We ran PET-MAD-S 1.6 (machine-learned potential) on Cd3Mg2S4Te (No. 160) and found that its shear modulus (Hill average) is 16.86 GPa, its Young's modulus (Hill average) is 45.78 GPa, its elastic constant C11 is 81.01 GPa, its elastic constant C12 is 41.76 GPa, its elastic constant C13 is 36.71 GPa and its elastic constant C33 is 88.86 GPa.
We ran PET-OMat-S (machine-learned potential) on MgZn2Ga3 (No. 65) and found that its shear modulus (Hill average) is 5.05 GPa, its Young's modulus (Hill average) is 14.67 GPa, its Poisson's ratio (Hill average) is 0.453, its longitudinal speed of sound in a polycrystal is 3.203 km/s, its transverse speed of sound in a polycrystal is 0.938 km/s and its elastic Debye temperature is 122.5 K.